DFT results

Within r²SCAN, Sr2Pt2Zn (C2/c) is found to have a hyperbolic spectral bandwidth Δ(ħω) of 0.00 eV and an absorptive part ε_2 of the interband dielectric function averaged from 800 to 2500 nm of 30.
Pt2VAl (P4/mmm) was studied in r²SCAN, where its imaginary part of the interband dielectric function at 0.5 eV equals 30, its imaginary part of the interband dielectric function at 0.75 eV equals 33, its imaginary part of the interband dielectric function at 1 eV equals 36, its imaginary part of the interband dielectric function at 1.25 eV equals 29, its imaginary part of the interband dielectric function at 1.5 eV equals 25 and its imaginary part of the interband dielectric function at 2 eV equals 25.
Within r²SCAN, TiWMnFe (F-43m) is found to have an imaginary part of the interband dielectric function at 0.5 eV of 71, an imaginary part of the interband dielectric function at 0.75 eV of 50, an imaginary part of the interband dielectric function at 1 eV of 29, an imaginary part of the interband dielectric function at 1.25 eV of 30, an imaginary part of the interband dielectric function at 1.5 eV of 33 and an imaginary part of the interband dielectric function at 2 eV of 42.
InSb3F18 (P-3c1) was studied in r²SCAN with spin–orbit coupling, where its hole-band spin splitting equals 0.00 meV, its valence-band spin-splitting coefficient α equals 0.00 eV Å, its spin splitting Δ_CB equals 0.00 meV and its conduction-band spin-splitting coefficient α equals 0.00 eV Å.